Simulation summary

| Formula | Method | Remark | Shortest Ti_ads–Ti_surf distance [Å] | Nearest-neighbour Ti_ads–Si_surf distance [Å] | Nearest-neighbour N_ads–Ti_surf distance [Å] | Nearest-neighbour Cl_ads–Ti_surf distance [Å] | Titanium–nitrogen bond length in the adsorbate [Å] | Carbon–nitrogen bond length in the adsorbate [Å] |
|---|---|---|---|---|---|---|---|---|
| Ti(N(CH3)2)Cl2 adsorbed on Si/Ti-terminated Ti5Si3(0001) | rev-vdW-DF2 | the program warned about an electronic state | 2.66 | 2.75 | 2.15 | 2.46 | 2.11 | 1.49 |